{"formula": "low-cristobalite SiO2(101) (single-silanol coverage: 4.9 nm⁻²)", "case": "band of the O-H stretch of OH bonded to Hf (mixed with the O-H stretch of OH bonded to Hf and In; one mode per cell) at the reacting site after the step Hf-O-H* + InMe3 → Hf-O-InMe2* + CH4 (earlier: HfCl4 binds at O-H and loses Cl as HCl, then H2O replaces the grafted group's Cl with OH, releasing HCl (three times)), 1.6 nm² surface cell", "xc": "rev-vdW-DF2", "remark": "such values missed their lab check in r2SCAN+rVV10; the product may have lower forms", "harmonic vibrational frequency [cm^-1]": 3731}
{"formula": "hydroxylated m-HfO2(-111) with 2.3 terminal and 2.3 bridging OH groups per nm²", "case": "loss peak (mostly the O-H stretch of OH bonded to Hf) in the infrared difference spectrum (after less before, reacting groups only, field normal to the surface, 20 cm-1 line width) of the step O-H* + O-Hf(OH)3* → (O)2Hf(OH)2* + H2O (earlier: HfCl4 binds at O-H and loses Cl as HCl, then H2O replaces the grafted group's Cl with OH, releasing HCl (three times)), 1.3 nm² surface cell", "xc": "r2SCAN+rVV10", "remark": "such values missed their lab check in r2SCAN+rVV10; the product may have lower forms", "harmonic vibrational frequency [cm^-1]": 3948}